Calculated properties

With r²SCAN+rVV10, we obtain for C4H16N10O6S (space group P-1) a hole mass mh at 4° off the b-axis of 1.9 m₀ and a valence-band hole effective mass at an angle of 10° to the reciprocal axis a* of 4.3 m₀.

With r²SCAN+U+rVV10, we obtain for triclinic FeAuBr3Cl (space group #1) a hole effective mass at 5° from [111] of 0.43 m₀, a hole effective mass at 10° from [1−10] of 2.7 m₀ and a hole effective mass at 8° from [11−1] of 3.9 m₀.

With r²SCAN+U+rVV10, we obtain for Cs3Cr2I9 (space group P63/mmc) an effective mass of holes in the a–b plane of 1.5 m₀ and a hole effective mass along c of 2.7 m₀.

Calculations on orthorhombic CsTlAg2Br4 (space group #23) with r²SCAN+rVV10 yield a b-axis hole effective mass of 0.52 m₀, a hole effective mass along the a axis of 0.61 m₀ and a hole effective mass along c of 2.0 m₀.

Calculations on AuAt (space group C2/m) with r²SCAN+rVV10 yield a b-axis hole effective mass of 0.21 m₀, an effective hole mass along a direction tilted 17° from the normal to the a–b plane of 0.47 m₀ and a hole effective mass at 17° from the a axis of 0.81 m₀.

With r²SCAN+U+rVV10, we obtain for monoclinic Mn(SO4)(OH)·2H2O (space group #14) a b-axis hole effective mass of 3.8 m₀ and a hole effective mass at 4° from the a axis of 12 m₀.

With r2SCAN, we obtain for Zr2Ru3Bi2 (space group R3m) an effective mass of holes in the a–b plane of 0.48 m₀ and a hole effective mass along c of 0.24 m₀.

Calculations on monoclinic Y4Se5S (space group #12) with r²SCAN+rVV10 yield a valence-band hole effective mass at an angle of 8° to the reciprocal axis a* of 0.51 m₀, a b-axis hole effective mass of 0.79 m₀ and a hole effective mass at 8 degrees from the crystallographic c direction of 0.98 m₀.

Calculations on Cu2FeF9 (space group P-3m1) with r²SCAN+U yield an effective mass of holes in the a–b plane of 1.3 m₀ and a hole effective mass along c of 1.5 m₀.

With r²SCAN+rVV10, we obtain for monoclinic Pa2I8Cl (space group #12) a hole effective mass at 2 degrees from the crystallographic c direction of 6.3 m₀.

Calculations on triclinic C12H13ClN2OS (space group #2) with r²SCAN+rVV10 yield a hole effective mass at 2° from the a axis of 16 m₀.

Calculations on monoclinic CsRb2TlCl4 (space group #10) with r²SCAN+rVV10 yield a hole effective mass along c of 3.5 m₀, a b-axis hole effective mass of 5.9 m₀ and an effective mass of holes normal to the (100) plane of 8.1 m₀.

With r²SCAN+U+rVV10, we obtain for TlCaMnBr6 (space group P-3) an effective mass of holes in the a–b plane of 2.0 m₀ and a hole effective mass along c of 2.7 m₀.

With r²SCAN+rVV10, we obtain for monoclinic YInCl4 (space group #15) a hole effective mass at 19 degrees from the crystallographic c direction of 1.2 m₀, a b-axis hole effective mass of 4.6 m₀ and a valence-band hole effective mass at an angle of 19° to the reciprocal axis a* of 7.2 m₀.

With r2SCAN, we obtain for trigonal CsGdCr2O8 (space group #164) an effective mass of holes in the a–b plane of 4.2 m₀ and a hole effective mass along c of 20 m₀.

With r2SCAN, we obtain for hexagonal Zn2InGaO5 (space group #194) an effective mass of holes in the a–b plane of 2.0 m₀ and a hole effective mass along c of 37 m₀.